Computed values

With r2SCAN+rVV10, we obtain for MgHg4Te5 (space group I-4m2) (anion: Te) a ΔE_hydrolysis (to H₂Te) of -0.59 eV per H₂O.

Calculations on ZrSnTe4 (space group Cmc21) (anion: Te) with HSE06+D3 yield a ΔE_hydrolysis (to H₂Te) of 0.02 eV per H₂O.

Calculations on cubic ordered Mg₀.₂₅Hg₀.₇₅Te (space group No. 215) (anion: Te) with r2SCAN+rVV10 yield a ΔE_hydrolysis (to H₂Te) of -0.59 eV per H₂O.

With r2SCAN, we obtain for LiGdTe2 (space group R-3m) (anion: Te) a ΔE_hydrolysis (to H₂Te) of -0.55 eV per H₂O.